| Crystal | Symmetry | System | Functional | Surface energy γ [J/m^2] |
|---|---|---|---|---|
| cobalt monogermanide (CoGe) | Pnma, No. 62 | (100) surface plane, 8.0 Å film | SevenNet-l3i5 (machine-learned potential) | 1.72 |